{"formula": "BH3/Mo(110), clean surface", "case": "adsorbed without dissociation, 0.89/nm²", "xc": "RPBE", "closest bonding distance of adsorbate B to surface Mo [angstrom]": 2.31}